Simulation summary

At the DFT-HSE06 level, GeTc₂O₆ (P4₂/mnm) shows a maximum local moment m_max of 1.67 μ_B, a saturation magnetization of 0.00 T and an energy advantage of parallel spin alignment over the best alternative arrangement of -155 meV per magnetic atom.

At the r2SCAN+U level, NaFeGa₄O₈ (Pm) shows a maximum local moment m_max of 4.02 μ_B, a saturation magnetization of 0.00 T and an energy advantage of parallel spin alignment over the best alternative arrangement of -42 meV per magnetic atom.